First-principles data

| Formula | Space group | Case | Method | Result |
|---|---|---|---|---|
| Sc2Se3 | Immm | -0.5% uniaxial strain along [010] | SCAN+rVV10 | cell volume per atom 24.2 Å³ per atom |
| K5AuP2 | R-3m, #166 | - | MACE-MPA-0+D3(BJ) (machine-learned potential) | heat of formation -0.41 eV atom⁻¹ |